{"compound": "BiTaO4 (010) [Pnna]/BaAgSb (0001) [P63/mmc] junction", "method": "r²SCAN+rVV10 with HSE06 band edges", "hole barrier from BiTaO4 into BaAgSb [eV]": -3.36, "electron barrier from BaAgSb into BiTaO4 [eV]": 0.50}
{"compound": "Ia-3 Mg3P2(100) on P4/nmm SnO(001)", "method": "r²SCAN+rVV10 with HSE06 band edges", "hole barrier from Mg3P2 into SnO [eV]": -0.95, "electron barrier from SnO into Mg3P2 [eV]": 1.03}
{"compound": "PbTiO3 (100) [P4mm]/Cu2CdSnTe4 (001) [I-42m] junction", "method": "r²SCAN+rVV10 with HSE06 band edges", "hole barrier from PbTiO3 into Cu2CdSnTe4 [eV]": -1.75, "electron barrier from Cu2CdSnTe4 into PbTiO3 [eV]": 0.60}
{"compound": "P-4m2 AlGaAs2(112) [zincblende (110)] on I-42d ZnSnAs2(110), fit 3", "method": "r²SCAN+rVV10 with HSE06 band edges", "remark": "not checked against measurements", "hole barrier from AlGaAs2 into ZnSnAs2 [eV]": -0.42, "electron barrier from ZnSnAs2 into AlGaAs2 [eV]": 0.68}
{"compound": "TiO2 (112) [I41/amd]/Ta3I7 (001) [Cmce] junction", "method": "r²SCAN+rVV10 with HSE06 band edges", "hole barrier from TiO2 into Ta3I7 [eV]": -2.80, "electron barrier from Ta3I7 into TiO2 [eV]": -0.45}
{"compound": "CdZnTe2 (001) [P-4m2] [zincblende (100)]/InBr (010) [Cmcm] junction", "method": "r²SCAN+rVV10 with HSE06 band edges", "hole barrier from CdZnTe2 into InBr [eV]": -0.04, "electron barrier from InBr into CdZnTe2 [eV]": 0.18}
{"compound": "CuInSe2 (101) [I-42d]/CdSnP2 (101) [I-42d] junction, coincidence cell 2", "method": "r²SCAN+rVV10 with dielectric-dependent hybrid r²SCAN band edges", "remark": "this method missed its lab check", "hole barrier from CuInSe2 into CdSnP2 [eV]": -0.25, "electron barrier from CdSnP2 into CuInSe2 [eV]": -0.77}
{"compound": "CaMg2As2 (0001) [P-3m1]/TlCl (110) [Pm-3m] junction", "method": "r²SCAN+rVV10 with HSE06 band edges", "hole barrier from CaMg2As2 into TlCl [eV]": 2.14, "electron barrier from TlCl into CaMg2As2 [eV]": 1.72}